Simulation summary

RPBE//rev-vdW-DF2 predicts that the loss of one O atom from adsorbed MoOCl₄ to the Mo(110) surface, leaving MoCl₄* and O*, at a boron precoverage of 23.2 atoms per nm² (cell cross-section 1.12 nm^2) (remark: an earlier saddle may be higher; it binds differently on the clean surface) has an energy of the transition state less that on the clean surface, both relative to the gas of 3.75 eV.
RPBE//rev-vdW-DF2 predicts that the reaction Rh(C2H4)2(Cp)* → Rh(C2H4)(Cp)* + C2H4* on Rh(111) precovered with 3.8 NH per nm² (cell cross-section 1.57 nm^2) (remark: only an estimate, as no saddle converged) has an energy of the transition state less that on the clean surface, both relative to the gas of 0.01 eV.